DD-r2SCANH with spin-orbit coupling run on BaCaN4O12 in I-4 finished: excess of the smallest direct bandgap over the fundamental bandgap at the DD-r2SCANH level = 0.05 eV
Our DFT code (r2SCAN) run on solid solution of 10 mol% CdTe in ZnTe, P-doped at a level of 10^17.05 cm⁻³, grown under hydrogen (10^0 bar, 750 °C, anion share 0.4) and thermally annealed at 400 °C finished: log10 of the free hole concentration p in cm⁻³ = 17.65, acceptor ionization energy = 0.0452 eV, dopant supersaturation = -0.998 eV
DFT-PBE run on AcPt in Cmcm finished: ΔEf = -1.1 eV/atom
r2SCAN broken-symmetry total energies run on NV⁻ center in diamond with three Si atoms at side sites under (+2, +2, 0)% strain and with isotopic abundances of 0.5% ¹³C and 10% ²⁹Si finished: ΔEST (singlet minus triplet) = 0.26 eV
DFT-r2SCAN run on Fe2PrSi2 in I4/mmm finished: crystal density = 6.12 g/cc, energy relative to the most stable decomposition products = 9 meV/atom, DOS at the Fermi level = 0.30 per eV per atom
r2SCAN+rVV10 run on CaF4K2 in Pbam finished: volume per atom = 17 Å³/atom
DFT-r2SCAN run on Ba2O6PaY in P21/c finished: volume per atom = 17 Å³/atom
DFT-r2SCAN run on SnF3 in R-3 finished: volume per atom = 17 Å³/atom
DFT-r2SCAN run on Mg5Ni2Si4 in C2/m finished: magnetic moment = 0.0 μ_B/atom
DFT-r2SCAN run on AcBO3 in P21/m finished: magnetic moment = 0.0 μ_B/atom
DFT-r2SCAN run on Ge3IrTh in I4mm finished: ΔEf = -0.7 eV/atom
DFT-PBE run on RhSm(110) in Pm-3m finished: surface energy γ = 1.1 J m⁻²
RPBE run on Ag7Sb(001) in Pmmn finished: E_ads(S) from RPBE = 0.04 eV
DFT-r2SCAN run on GaIr5(21-30) in P63/mcm finished: surface energy γ = 2.2 J m⁻²
DFT-r2SCAN run on Ni3Sb3Sc2Tb in I-4m2 finished: crystal density = 7.46 g/cc, energy relative to the most stable decomposition products = 15 meV/atom
HSE06+D3 run on Al2Se3 in Cc, no spin finished: calculated lowest direct bandgap = 3.07 eV, crystal density = 4.08 g/cc; vs experiment: Al2Se3 (monoclinic, Cc): density = 3.91 g/cm³; Al2Se3 (α, monoclinic, Cc): band gap = 3.1 eV
DFT-r2SCAN run on Zr8Pt8Au8O in Pm, no spin finished: crystal density = 14.48 g/cc, E_coh = 5.79 eV/atom, DOS at the Fermi level = 0.331 per eV per atom
DFT-HSE06 run on kermesite (Sb2OS2) in P-1 finished: calculated lowest direct bandgap = 1.96 eV
r2SCAN+rVV10 run on CdLa2Pd2 in P4/mbm finished: magnetic moment = 0.0 μ_B/atom
r2SCAN+rVV10 run on SeSiTi(001) in P4/nmm finished: surface energy γ = 0.3 J m⁻²
DFT-r2SCAN run on Ba2Cu13Y2 in R-3m finished: volume per atom = 21 Å³/atom
VASP (PBEsol) run on 800 °C-grown AlAs + 45% GaAs alloy (anion share 0.5, Be dopant at 10^18.5 atoms/cm³) finished: log10 of the free hole concentration p in cm⁻³ = 18.35, log10 of the solubility limit in cm⁻³ = 20.22, dopant supersaturation = -0.659 eV
r2SCAN+rVV10, against HSE06's band edges run on Ca3Sb2 in Pnma, Na on Ca's site finished: donor depth below Ec = 1.34 eV
DFT-r2SCAN run on MgAu4 in I4/m, (121) surface finished: surface energy γ = 0.9 J m⁻²